Computed values

crystal, symmetry, method, enthalpy of formation [eV per atom]
Na3Ca4(PO4)3(TeO3), P63, r2SCAN meta-GGA, -2.73
trigonal K3YbV2O8, "P-3m1, no. 164", r2SCAN meta-GGA, -2.72
hexagonal Ac3MgAlS7, "P63, no. 173", r2SCAN meta-GGA, -2.19
orthorhombic Zr5FeAu2, "Pbam, no. 55", r2SCAN meta-GGA, -0.31
K2HgBr2F2, I4/mmm, r²SCAN+rVV10, -1.92
rhombohedral Au2GeBi, "R-3m, no. 166", r2SCAN meta-GGA, 0.07
trigonal Hf3ZrSb2P2, "P3m1, no. 156", r2SCAN meta-GGA, -1.15
monoclinic ZnGa8Al2, "C2/m, no. 12", r2SCAN meta-GGA, 0.11
rhombohedral Ag3Al4, "R3m, no. 160", r2SCAN meta-GGA, -0.01
tetragonal TaNbMoRh, "P4mm, no. 99", r2SCAN meta-GGA, -0.32
tetragonal EuMnRhGe2, "I-4m2, no. 119", r2SCAN meta-GGA, -0.70
C2H6N8O5, P-1, r²SCAN+rVV10, -0.02
tetragonal Sc4CoNi3, "P4/mmm, no. 123", r2SCAN meta-GGA, -0.43
cubic AgRh2Te4, "Fd-3m, no. 227", r²SCAN+rVV10, -0.38
rhombohedral Rb2GaNp3O12, "R-3m, no. 166", r2SCAN meta-GGA, -2.65
monoclinic La3SnO, "C2/m, no. 12", r²SCAN+rVV10, -1.66
triclinic Mg2MnTaO6, "P1, no. 1", r²SCAN+U, -2.85
tetragonal La2CuZn4Ga3, "P-4m2, no. 115", r2SCAN meta-GGA, -0.50
tetragonal CeHgSbO, "P4/nmm, no. 129", r2SCAN meta-GGA, -1.70
triclinic C9H19Br2N3O5Pt, "P-1, no. 2", r²SCAN+rVV10, -0.42
orthorhombic Cs2Li4BiSb, "Pmm2, no. 25", r²SCAN+rVV10, -0.66
perovskite-type RbNbO3, Amm2, r2SCAN meta-GGA, -2.70
rhombohedral Am6ZrO12, "R-3, no. 148", r2SCAN meta-GGA, -3.32
orthorhombic KGaGeSe3, "Cmcm, no. 63", r²SCAN+rVV10, -0.75
hexagonal Sc5ZrSn3, "P63/mcm, no. 193", r2SCAN meta-GGA, -0.62
monoclinic AuSbSe, "Pm, no. 6", r2SCAN meta-GGA, -0.10
tetragonal CrZrNbO6, "P42nm, no. 102", r²SCAN+U, -3.08
orthorhombic ScGa2, "Cmmm, no. 65", r2SCAN meta-GGA, -0.57
triclinic Ni6Pt5, "P1, no. 1", r2SCAN meta-GGA, -0.09
tetragonal LaRhPdSn2, "P4/nmm, no. 129", r2SCAN meta-GGA, -0.84
Cs2BiTe3, Cmcm, r²SCAN+rVV10, -0.77
monoclinic Rb2EuP2O7, "C2/c, no. 15", r2SCAN meta-GGA, -2.69